Task: estimate the r2SCAN+rVV10 result for a short-circuited capacitor of tetragonal P4mm PbTiO3 (001) between a SrO-terminated SrRuO3(001) bottom electrode and an Ir(001) top electrode (17 cation planes thick, ending in TiO2, cubic perovskite SrRuO3 and fcc Ir strained to fit the film, abrupt single-domain model, polarized away from the top interface, reached by spontaneous reversal from the opposite polarity, planes counted from the interface that the polarization points away from) (remark: not checked against measurements).
Answer: out-of-plane polar cation-anion offset in cation plane 13 0.28 Å, out-of-plane polar cation-anion offset in cation plane 14 0.35 Å, out-of-plane polar cation-anion offset in cation plane 15 0.26 Å, out-of-plane polar cation-anion offset in cation plane 16 0.32 Å and out-of-plane polar cation-anion offset in cation plane 17 0.20 Å